monoclinic HfO2, sulfur incorporated on the oxygen sublattice complexed with sulfur incorporated on the oxygen sublattice, charge +1, spin 1/2, on the O site with 3 Hf at a mean 2.08 Å and the O site with 3 Hf at a mean 2.08 Å, about C1 symmetry, nucleus: Hf with 6 O at 2.04 to 2.25 Å and 1 S at 2.55 Å, 5.09 Å from the atom with the most spin by DFT-HSE06 (remark: this charge is never the stable one) -> Voronoi atomic spin population ρ 0.067 electrons, s-orbital spin population in the atom's PAW sphere 0.002 electrons, site-projected net spin of p character (PAW sphere) 0.006 electrons, d-orbital spin population in the atom's PAW sphere 0.039 electrons
4H-SiC, beryllium incorporated on the silicon sublattice complexed with beryllium incorporated on the silicon sublattice, 4H polytype, charge -1, spin 1/2, on the hexagonal site of Si and the hexagonal site of Si, about C1 symmetry, nucleus: Si with 4 C at 1.87 to 1.89 Å, 1.87 Å from the atom with the most spin by DFT-HSE06 -> Voronoi atomic spin population ρ 0.004 electrons, s-orbital spin population in the atom's PAW sphere -0.003 electrons, site-projected net spin of p character (PAW sphere) -0.006 electrons, d-orbital spin population in the atom's PAW sphere 0.008 electrons